First-principles data

- pristine platinum (111) surface, one impact of a neutral 6.8 eV Xe atom, polar angle of incidence 30°, impact parameters of 1.24 Å and 1.32 Å with respect to two first-layer Pt atoms, surface temperature 0 K, depth counted downward from the top host atom: r2SCAN molecular dynamics (remark: one trajectory, not a mean) projectile kinetic energy at 122.3 fs 2.84 eV, projectile kinetic energy at 152.3 fs 3.22 eV, projectile kinetic energy at 210.4 fs 3.51 eV, projectile kinetic energy at 239.1 fs 3.49 eV, projectile kinetic energy at 267.8 fs 3.47 eV, projectile kinetic energy at 325.5 fs 3.42 eV
- pristine tungsten (110) surface, one impact of a neutral 25 eV Ar atom, normally incident, aimed 0.87 Å from a top-layer W atom and 0.84 Å from one 2.1 Å deep, substrate temperature 0 K, depths relative to the highest substrate atom, negative above it: r2SCAN molecular dynamics (remark: one trajectory, not a mean) projectile kinetic energy at 1.2 fs 25.02 eV, projectile kinetic energy at 7.1 fs 24.98 eV, projectile kinetic energy at 13 fs 24.76 eV, projectile kinetic energy at 19 fs 23.68 eV, projectile kinetic energy at 25.3 fs 16.95 eV, projectile kinetic energy at 30 fs 6.94 eV
- fluorinated m-HfO2(-111) slab with F coverage of 18.3 nm⁻², one impact of a neutral 5 eV F atom, incidence: normal, impact parameters: 1.14 Å (F, 1.0 Å above origin) and 1.30 Å (Hf, 0.5 Å below origin), slab temperature: 0 K, depth origin: topmost host atom, positive downward: r2SCAN molecular dynamics (remark: the total energy wasn't well conserved; one trajectory, not a mean) projectile kinetic energy at 58.3 fs 0.34 eV, projectile kinetic energy at 100.3 fs 0.10 eV, projectile kinetic energy at 139.3 fs 0.16 eV, projectile kinetic energy at 169.3 fs 0.16 eV, projectile kinetic energy at 211.3 fs 0.04 eV
- amorphous SiO2 with 1.4 free OH per nm², one impact of a neutral 25 eV Ar atom, incident along the normal, aimed at a point 0.1 Å from the middle of the widest gap between the top atoms, on a line that passes 0.78 Å from O 3.4 Å below the top and 1.48 Å from Si 3.7 Å below the top, slab at 0 K, depths below the host's highest atom, negative above it: r2SCAN molecular dynamics (remark: the total energy wasn't well conserved; one trajectory, not a mean; a learned potential made the glass) projectile kinetic energy at 34.4 fs 7.74 eV, projectile kinetic energy at 47.3 fs 3.83 eV, projectile kinetic energy at 137.3 fs 2.32 eV, projectile kinetic energy at 183.8 fs 3.84 eV, projectile kinetic energy at 213.8 fs 3.77 eV, projectile kinetic energy at 258.8 fs 3.85 eV
- dimerized Si(100) (2×1) with a single F chemisorbed on every dimer atom, one impact of a neutral 5 eV Cl atom, incident along the normal, on a line that passes 1.31 Å from Si 2.5 Å below the top and 0.63 Å from Si 3.9 Å below the top, slab at 0 K, depths below the host's highest atom, negative above it: r2SCAN molecular dynamics (remark: the total energy wasn't well conserved; one trajectory, not a mean) projectile kinetic energy at 292.5 fs 0.80 eV
- rearranged form of amorphous Si3N4 with F and NH, one impact of a neutral 25 eV Ar atom, incident along the normal, aimed at a point 0.1 Å from the highest Si atom, on a line that passes 0.69 Å from F 0.6 Å above the top and 0.10 Å from Si 0.8 Å below the top, slab at 0 K, depths below the host's highest atom, negative above it: r2SCAN molecular dynamics (remark: one trajectory, not a mean; a learned potential made the glass) projectile kinetic energy at 64.7 fs 1.47 eV, projectile kinetic energy at 102.2 fs 2.70 eV, projectile kinetic energy at 118.7 fs 2.79 eV, projectile kinetic energy at 135.2 fs 2.84 eV, projectile kinetic energy at 167.8 fs 2.86 eV
- pristine molybdenum (110) surface, one impact of a neutral 5 eV F atom, snapshot at peak force on a projectile launched straight down at a 0 K slab, toward a spot 0.1 Å from the highest Mo atom, on a line 0.10 Å from a top Mo and 1.47 Å from another Mo 2.1 Å below the top: r2SCAN molecular dynamics (remark: the total energy wasn't well conserved; one trajectory, not a mean) kinetic energy carried by the projectile 0.04 eV
- pristine copper (111) surface, one impact of a neutral 25 eV Ar atom, θ = 0° from the surface normal, impact parameters b1 = 1.39 Å and b2 = 1.43 Å (both top-layer Cu), T_slab = 0 K, depth = 0 at the topmost host atom, negative above: r2SCAN molecular dynamics (remark: one trajectory, not a mean) projectile kinetic energy at 1.2 fs 25.03 eV, projectile kinetic energy at 7.1 fs 24.96 eV, projectile kinetic energy at 13 fs 24.58 eV, projectile kinetic energy at 19.1 fs 23.01 eV, projectile kinetic energy at 25.5 fs 17.38 eV, projectile kinetic energy at 30.1 fs 9.96 eV
- graphite (0001) substrate, one impact of a neutral 5 eV Ar atom, incidence angle 45° from the surface normal, impact parameters 1.42 and 0.43 Å to two top-layer C atoms, slab at 0 K, at peak force on the projectile: r2SCAN molecular dynamics (remark: the total energy wasn't well conserved; one trajectory, not a mean) kinetic energy carried by the projectile 2.69 eV
- MoS2 (monolayer), one impact of a neutral 25 eV Xe atom, θ = 0° from the surface normal, impact parameters b1 = 1.44 Å and b2 = 1.89 Å (both top-layer S), T_slab = 0 K, depth = 0 at the topmost host atom, negative above: r2SCAN molecular dynamics (remark: one trajectory, not a mean) projectile kinetic energy at 1.3 fs 25.03 eV, projectile kinetic energy at 11.6 fs 24.95 eV, projectile kinetic energy at 22.3 fs 24.29 eV, projectile kinetic energy at 33.4 fs 21.55 eV, projectile kinetic energy at 45.7 fs 14.62 eV, projectile kinetic energy at 48.5 fs 12.80 eV